- Cd2OF2 (P-3m1): HSE06+D3 magnetization M 0.00 μ_B/atom
- Al9Gd6SiO23N (C2, No. 5): DFT-r2SCAN (remark: the magnetic order is undecided) magnetization M 0.17 μ_B/atom
- 1T-NiTe2 (P-3m1, No. 164): DFT-r2SCAN magnetization M 0.00 μ_B/atom
- InCd3CuS5 (P1, No. 1): DFT-r2SCAN magnetization M 0.00 μ_B/atom
- MoK2Si3O9 (P-1, No. 2): r2SCAN+U (remark: the magnetic order is undecided) magnetization M 0.13 μ_B/atom
- wurtzite MnTe (P63mc, No. 186): DFT-HSE06 magnetization M 0.00 μ_B/atom
- WTi11K12S30 (P1, No. 1): r2SCANh (remark: the magnetic order is undecided) magnetization M 0.04 μ_B/atom
- skutterudite Pt4EuGe12: DFT-r2SCAN (remark: the magnetic order is undecided) magnetization M 0.00 μ_B/atom